Computed values

At the DFT-r2SCAN level, tungsten-doped TiO2 in the anatase (I41/amd) structure (W on 3.12% of Ti sites, 9.1×10²⁰ W atoms per cm³) (periodic array of neutral dopants, at the undoped r2SCAN lattice, no spin-orbit coupling) (remark: not checked against measurements) shows a centre of the W d level in the conduction band measured from the top of the valence band of 3.38 eV, an energy above the valence band edge of the bottom of the conduction-band W d level of 3.34 eV, a maximum energy of the W d band within the conduction band (VBM = 0) of 3.42 eV, an occupied fraction of the conduction-band tungsten d level of 0.0 % and a W site-projected character of the CB-resonant W d state of 28 %.